crystal; symmetry; method; result
Co2Si; Pnma; r2SCAN; "saturation magnetisation μ_0M_s 0.57 T; DOS spin polarization at E_F -29 %"
Rb2Hg2TeO6; C2/m; r2SCAN; "Te–O nearest-neighbor distance 1.95 angstrom; Hg–O nearest-neighbor distance 2.32 angstrom; Rb–O nearest-neighbor distance 2.86 angstrom"
YMg₃Pt₂; Pmc2₁, #26; r2SCAN; "Y 4d electron count per atom (filled states) 2.2; barycentre of the filled part of the Y 4d band referenced to the Fermi energy -2.68 eV; Pt 5d electron count per atom (filled states) 9.4; barycentre of the filled part of the Pt 5d band referenced to the Fermi energy -3.44 eV"
Ti₄Nb₂Mn; C2/m, #12; r2SCAN; magnetic moment per atom 0.0 μ_B/atom
NaIn2VCl6; Pnnm; r2SCAN+U+rVV10; band center ε_3p − E_VBM of occupied Cl states -2.49 eV
Zr₆FeSe₂; Pnnm, #58; r2SCAN; DOS at the Fermi level 0.69 per eV per atom
CaLa₃Ga₄; P4/mmm, #123; r2SCAN; "real part of the dielectric function at 633 nm -4.3; imaginary relative permittivity (2nk) at 633 nm 30"
SrY₂F₈; P4/mmm, #123; r2SCAN; incompressibility 72 GPa
VNi6Al; P4/mmm; r2SCAN; V/N 11 Å^3/atom
FePd2Au; R3m; r2SCAN; E_f -0.1 eV per atom
Ta₂W₂O₁₁; C2, #5; r2SCAN; E_f -2.6 eV per atom
Ta₂NiPd₆; P4₂/mnm, #136; r2SCAN; V/N 15 Å^3/atom
ThZnPN; R3̄m, #166; r2SCAN; "energy above the ground-state hull 0.0 meV/atom; crystal binding energy relative to isolated atoms 5.25 eV per atom; volumetric mass density 7.80 g/cm³; DFT+SOC formation energy -1.354 eV per atom"
BaCuAgGe₂; I4̄m2, #119; r2SCAN; ρλ figure of merit along the worst transport axis 16.5 ×10⁻¹⁶ Ω m²
UCr2Si2; I4/mmm; r2SCAN; "absorption cross section per unit volume of a small sphere in water from 400 to 700 nm 13 μm²/μm³; absorption cross section per unit volume of a small sphere in water from 700 to 1350 nm 4.1 μm²/μm³"
CsKWF₆; P3̄1c, #163; r2SCAN+U shifted to the HSE06 gap; "n(E ⊥ c) at 589 nm 1.46; refractive index for 589 nm light polarised parallel to the c-axis 1.45"